First-principles data

According to r2SCAN, monoclinic (P21/c) ZrO2 (clamped to the polar phase's (101) plane at -3% biaxial strain, in its own lowest orientation) (remark: not checked against measurements; the monoclinic phase is strongly distorted) has a shortest lattice parameter of the pseudocubic cell of 4.920 Å, a middle pseudocubic lattice parameter of 5.242 Å and a longest pseudocubic axis of 5.499 Å.

According to PBEsol, P21/c Hf0.5Zr0.5O2 with 3.12% of the cations replaced by Ca, charge-balanced by O vacancies at 1.56% site concentration (+3% biaxial strain relative to the polar phase's (111) plane, lowest-energy orientation for this phase, one Zr16Hf15CaO63 SQS cell) (remark: not checked against measurements) has a shortest lattice parameter of the pseudocubic cell of 4.979 Å, a middle pseudocubic lattice parameter of 5.146 Å and a longest pseudocubic axis of 5.344 Å.

At the HSE06 level, P21/c Hf0.5Zr0.5O2 with 18.8% of the cations replaced by Gd, charge-balanced by O vacancies at 4.69% site concentration (cell and ions relaxed to zero stress, single Hf13Zr13Gd6O61 SQS cell) (remark: not checked against measurements) shows a shortest lattice parameter of the pseudocubic cell of 5.220 Å, a middle pseudocubic lattice parameter of 5.230 Å and a longest pseudocubic axis of 5.359 Å.

According to r²SCAN+rVV10, tetragonal P42/nmc HfO2 with Er substituting 6.25% of the cation sites and charge-compensating vacancies on 1.56% of the O sites (cell and ions relaxed to zero stress, single Hf30Er2O63 SQS cell) (remark: not checked against measurements) has a shortest lattice parameter of the pseudocubic cell of 5.063 Å, a middle pseudocubic lattice parameter of 5.071 Å and a longest pseudocubic axis of 5.151 Å.

At the r²SCAN+rVV10 level, HfO2 in the monoclinic P21/c phase with cation-site fractions of 3.12% Gd and 3.12% Sc and a compensating O-site vacancy fraction of 1.56% (cell and ions relaxed to zero stress, single Hf30GdScO63 SQS cell) (remark: not checked against measurements) shows a shortest lattice parameter of the pseudocubic cell of 5.108 Å, a middle pseudocubic lattice parameter of 5.194 Å and a longest pseudocubic axis of 5.263 Å.

At the LDA level, (In, Ta)-codoped t-ZrO2 (P42/nmc) with dopants on 6.25% and 6.25% of cation sites, respectively (cell and ions relaxed to zero stress, single Zr28In2Ta2O64 SQS cell) (remark: not checked against measurements) shows a shortest lattice parameter of the pseudocubic cell of 5.032 Å, a middle pseudocubic lattice parameter of 5.033 Å and a longest pseudocubic axis of 5.137 Å.

According to PBEsol, polar orthorhombic (Pca21) Hf0.5Zr0.5O2 with Ti on 6.25% of the cation sites (-3% biaxial strain relative to the polar phase's (001) plane, lowest-energy orientation for this phase, one Hf15Zr15Ti2O64 SQS cell) (remark: not checked against measurements) has a shortest lattice parameter of the pseudocubic cell of 4.864 Å, a middle pseudocubic lattice parameter of 5.077 Å and a longest pseudocubic axis of 5.285 Å.

According to r²SCAN+rVV10, Y/Ti co-doped Hf0.5Zr0.5O2 (12.5/6.25 cat.%, antipolar o-phase, Pbca) with 3.12% of its O sites vacant for charge balance (cell and ions relaxed to zero stress, single Hf13Zr13Y4Ti2O62 SQS cell) (remark: not checked against measurements) has a shortest lattice parameter of the pseudocubic cell of 5.049 Å, a middle pseudocubic lattice parameter of 5.111 Å and a longest pseudocubic axis of 5.243 Å.